Simulation summary

compound  symmetry  case  theory  remark  average outward displacement of the defect's nearest neighbors [angstrom]  displacement d_max of the most displaced host atom [angstrom]
heptascandium decachloride (Sc7Cl10)  #12  neutral point defect v_{Sc} (site 3 of 4), supercell size: 51 atoms  DFT (PBEsol)  -  -0.229  0.663
SnTiS3Se  #156  neutral point defect S_{Sn}, supercell size: 24 atoms  PBE+D3(BJ)  -  -0.099  0.106
Co2RuTa  #123  neutral point defect v_{Co}, supercell size: 32 atoms  r2SCAN meta-GGA  -  -0.009  0.084
α-lithium oxide  -  neutral point defect v_{Li}, supercell size: 24 atoms  DFT (PBEsol)  -  0.087  0.191
Zn3MgS2Se2  #156  neutral point defect v_{Mg}, supercell size: 32 atoms  DFT (PBE)  -  -0.170  0.179
VSnO4  Cmmm  neutral Sn vacancy, 24-atom cell  DFT (PBEsol)  -  0.141  0.420
tricobalt tetroxide (Co3O4)  #141  neutral point defect v_{Co} (4-fold site), supercell size: 28 atoms  DFT (PBE)  doubtful: the cells may be in different spin or electronic states, so their differences needn't come from the stated change  0.096  0.096
ScInGa2O6  P-3m1  neutral O vacancy (next to 1 Ga and 3 In), 30-atom cell  DFT (PBEsol)  -  -0.038  0.188
WMoN2  P3m1  neutral N vacancy (next to 3 Mo and 1 W), 36-atom cell  r2SCAN meta-GGA  -  -0.095  0.128
InZrMgC  #187  neutral point defect v_{Zr}, supercell size: 32 atoms  r2SCAN meta-GGA  -  0.130  0.197
BeCd4Zn3Te8  Pm  neutral Zn-on-Cd antisite (site 2 of 4), 32-atom cell  DFT-LDA  -  -0.132  0.155
CdCaO2  #123  neutral point defect Cd_{Ca}, supercell size: 32 atoms  DFT (PBEsol)  -  0.005  0.023
Mn2Cu2AsSb  #99  neutral point defect As_{Sb}, supercell size: 24 atoms  DFT (PBEsol)  -  -0.098  0.144
Al3AsSb2  #8  neutral point defect Al_{Sb}, -1% biaxial strain in the (001) plane, 30-atom supercell  DFT (PBE)  -  -0.085  0.204
NbTiBa2O6  #123  neutral point defect v_{Ba}, supercell size: 30 atoms  r2SCAN meta-GGA  -  0.051  0.171
AlInSc2N4  #25  neutral point defect v_{N} (site 1 of 4), supercell size: 32 atoms  r2SCAN meta-GGA  -  0.022  0.368
Ga2Al5As7  P1  neutral Ga vacancy, 28-atom cell  DFT (PBEsol)  -  -0.267  0.350
chloromagnesite (magnesium chloride)  -  neutral point defect v_{Cl}, supercell size: 36 atoms  PBE+D3(BJ)  -  -0.050  0.079
protactinium tetrabromide (PaBr4)  #141  neutral point defect v_{Pa}, supercell size: 30 atoms  DFT (PBEsol)  -  0.227  0.738
Zn4Cd3MgO8  #156  neutral point defect v_{O} (site 7 of 8), supercell size: 48 atoms  DFT (PBE)  -  -0.022  0.437
beta-Ge3N4  P63/m  neutral N vacancy (site 1 of 2), 28-atom cell  DFT (PBE)  -  -0.094  0.095
Ni3Co3Mg2C2  #115  neutral point defect Co_{Mg} (next to 4 Co and 8 Ni), supercell size: 40 atoms  DFT (PBEsol)  -  -0.100  0.173
O3-ScNaO2  -  neutral point defect v_{O}, supercell size: 28 atoms  DFT (PBE)  -  0.054  0.054
wurtzite InN  P63mc  neutral In vacancy, 36-atom cell  r2SCAN meta-GGA  -  0.227  0.290